compound & space group & method & remark & calculated excess of the least direct gap over the band gap by DD-RSH-CAM [eV] \\
\hline
KICl2 & Pbca & DD-RSH-CAM with spin-orbit coupling & - & 0.08 \\
CsClF & I4/mmm & DD-RSH-CAM with spin-orbit coupling & - & 0.00 \\
Ba3SbCl3 & Pm-3m & DD-RSH-CAM with spin-orbit coupling & - & 0.00 \\
MgAl$_2$Te$_4$ & I$\bar{4}$2m & DD-RSH-CAM with spin-orbit coupling & - & 0.00 \\
CaSn$_2$N$_2$ & P$\bar{3}$m1 & DD-RSH-CAM with spin-orbit coupling & - & 0.02 \\
K$_2$LiAlP$_2$ & Ibam & DD-RSH-CAM & - & 0.36 \\
KSnAs & P6$_3$mc & DD-RSH-CAM with spin-orbit coupling & - & 0.03 \\
rock-salt NaBr & Fm$\bar{3}$m & DD-RSH-CAM with spin-orbit coupling & - & 0.00 \\
BaAlSiH & P3m1 & DD-RSH-CAM with spin-orbit coupling & - & 0.44 \\
Na$_2$CdZnP$_2$ & Pmmn & DD-RSH-CAM with spin-orbit coupling & - & 0.00 \\
Cs$_2$Sn$_2$O$_3$ & Pm$\bar{3}$m & DD-RSH-CAM with spin-orbit coupling & - & 0.00 \\
In$_3$I$_2$Cl & C2/m & DD-RSH-CAM with spin-orbit coupling & - & 0.00 \\
MgSn$_4$O$_2$(BO$_3$)$_2$ & P$\bar{4}$ & DD-RSH-CAM with spin-orbit coupling & - & 0.36 \\
RbGaSbH & P3m1 & DD-RSH-CAM with spin-orbit coupling & - & 0.00 \\
SmAgS$_2$ & R$\bar{3}$m & DD-RSH-CAM & 4f levels left out & 0.33 \\
CsBeI3 & Immm & DD-RSH-CAM with spin-orbit coupling & - & 0.00 \\